- Os2FeSn (Fm-3m): PBEsol volume 14.8 Å^3/atom
- SnSi5Ge6 (C2), +1% uniaxial strain along [010]: PBEsol a 12.57 Å, unit-cell parameter b 5.699 Å, unit cell dimension c 7.959 Å, volumetric mass density 4.265 g cm⁻³, mean nearest-neighbor separation 2.422 Å, shortest Sn nearest-neighbour distance 2.591 Å
- Hf2TiNb2N5 (Immm), +2.25% biaxial strain in the (010) plane: MACE-MPA-0 (machine-learned potential) volume 11.4 Å^3/atom
- BaFI (P4/nmm), in the BaFBr lattice: PBEsol (remark: without LO-TO splitting) highest phonon wavenumber at q = 0 (without LO–TO splitting) 276 cm⁻¹
- Ir2WTiO8 (Pm): revTPSS density of states within about 0.4 eV of the Fermi energy 0.366 states/eV per atom
- Sn2SSe, freestanding sheet: SevenNet-l3i5 (machine-learned potential) lowest ω_opt(Γ) (< 0 if imaginary) 42.47 cm⁻¹
- RbLaAsCl (R3m), (0001) biaxial strain, ε = -1%: PBEsol lattice strain perpendicular to the (0001) planes 0.886 %
- Li2GaAlO4 (C2/m), (001) biaxial strain, ε = +2%: PBE energy difference ΔE with respect to the unstrained lattice 4.767 meV atom⁻¹, average in-plane normal stress (+ tensile, − compressive) 4.387 GPa
- L10 AuCu (P4/mmm), -1% biaxial strain in the (001) plane: revPBE+D3(BJ) density of states within about 0.2 eV of the Fermi energy 0.315 states/eV per atom, average Fermi velocity 11.00 10⁵ m/s
- BaSrZr2O6 (Amm2): PBEsol a 8.317 Å, unit-cell parameter b 5.884 Å, unit cell dimension c 5.899 Å, volumetric mass density 5.791 g cm⁻³, mean nearest-neighbor separation 2.212 Å
- TiVMn2B2 (Fmm2), applied [010]–[100] shear of +4.5%: r2SCAN calculated bandgap energy 0.00 eV
- Zr2Sn2S7Se (P3m1), P = 1 GPa: PBE+D3(BJ) calculated bandgap energy 0.35 eV